Calculated properties

r2SCAN+rVV10 predicts that a sheet of SnPtS2Se2 in P2/m (2 layers) (remark: doubtful) has a mh* (harmonic average over directions) of 0.892 m₀. DFT-LDA predicts that the (110) surface plane of Mo1 N1 W1 in I41md (7.5 Å thick layer) (remark: doubtful: it includes the strain energy of another functional's geometry) has an E_surf of 3.19 J/m². r2SCAN meta-GGA gives Al4 As3 P4 Sb1 Tl4 in P3m1 an E_form of -0.17 eV atom⁻¹. DFT (PBE) predicts that the (100) surface plane of Cl1 O1 P1 Sb2 in P4/nmm (5.8 Å thick layer) (remark: doubtful: it includes the strain energy of another functional's geometry) has an E_surf of 0.30 J/m². r2SCAN meta-GGA gives the (100) surface plane of Hf1 O4 W1 in Cmmm (10.2 Å thick layer) (remark: doubtful: it includes the strain energy of another functional's geometry) an E_surf of 1.17 J/m². DFT (PBE) gives the (001) surface plane of As3 I1 Zn2 in C2/c (15.4 Å thick layer) a work function φ of 4.74 eV. DFT (PBE) gives Nb1 O8 Sc2 Ta1 in P2 (remark: doubtful) a mh* (harmonic average over directions) of 2.942 m₀. PW91 gives a Li_{Nb}^0 center in Li2 Nb1 O6 Ta1 in R3 (40-atom simulation cell) a net spin magnetization integrated over the cell of 4 Bohr magnetons and a max. atomic spin moment ms of 0.848 Bohr magnetons.